Simulation summary

| Compound | Symmetry | Case | measured | Method | Calculated blueshift of the optical absorption onset from the electronic band gap [eV] | Index of refraction n for 589 nm light | Δn at 589 nm |
|---|---|---|---|---|---|---|---|
| Fe3 O4 | I4$_1$/amd, No. 141 | gap: HSE06, wavelength: 589, thickness: 500 | Fe3 O4 (Fd-3m): refractive index = 2.42 (at 589 nm, 298 K) | an independent-particle absorption spectrum (r²SCAN+U, shifted to HSE06's gap) | 1.88 | 2.44 | 0.009 |